orthorhombic molybdenum hemicarbide(110) slab, d_slab = 7.4 Å / GGA-PBEsol / surface energy σ: 3.22 J/m^2
HfPo(101̄0) slab [P6₃/mmc], d_slab = 6.4 Å / HSE06 hybrid DFT (remark: doubtful: it includes the strain energy of another functional's geometry) / surface energy σ: 0.03 J/m^2